DFT results

AgMoCl$_{6}$ in P-1, no. 2 was studied in r²SCAN+U+rVV10, where its ΔH$_{f}$ equals -0.84 eV/atom. Within r²SCAN+U, EuWF$_{6}$ in C2/m, no. 12 is found to have a ΔH$_{f}$ of -3.25 eV/atom. Dy$_{3}$Ni$_{19}$B$_{10}$ in C2/m, no. 12 was studied in DFT (r2SCAN), where its ΔH$_{f}$ equals -0.45 eV/atom. FeP$_{3}$ in Im-3, no. 204 was studied in DFT (r2SCAN), where its ΔH$_{f}$ equals -0.29 eV/atom. BaFeGe$_{2}$ in C2/m, no. 12 was studied in DFT (r2SCAN), where its ΔH$_{f}$ equals -0.28 eV/atom. RhIr$_{2}$Al$_{4}$ in R-3m, no. 166 was studied in DFT (r2SCAN), where its ΔH$_{f}$ equals -0.97 eV/atom. Within DFT (r2SCAN), Ti2Rh5Ir in Pbam is found to have a ΔH$_{f}$ of -0.69 eV/atom. Within DFT (r2SCAN), Fe$_{3}$CoP$_{4}$ in Pm, no. 6 is found to have a ΔH$_{f}$ of -0.46 eV/atom. CsBaNp2O7 in P4/mmm was studied in DFT (r2SCAN), where its ΔH$_{f}$ equals -3.06 eV/atom. Within DFT (r2SCAN), CsRb$_{2}$GdF$_{6}$ in C2/m, no. 12 is found to have a ΔH$_{f}$ of -3.49 eV/atom. ScNiZn$_{4}$ in Pmma, no. 51 was studied in DFT (r2SCAN), where its ΔH$_{f}$ equals -0.30 eV/atom. YZr5P6 in C2/m was studied in DFT (r2SCAN), where its ΔH$_{f}$ equals -1.56 eV/atom. Rb$_{2}$KTmF$_{6}$ in C2/m, no. 12 was studied in DFT (r2SCAN), where its ΔH$_{f}$ equals -3.62 eV/atom. Na$_{3}$LuSi$_{2}$O$_{7}$ in P6$_{3}$/m, no. 176 was studied in DFT (r2SCAN), where its ΔH$_{f}$ equals -2.90 eV/atom. AcBrF$_{2}$ in Cmcm, no. 63 was studied in DFT (r2SCAN), where its ΔH$_{f}$ equals -3.85 eV/atom. Na2AgPdBr6 in P1 was studied in r²SCAN+rVV10, where its ΔH$_{f}$ equals -0.92 eV/atom.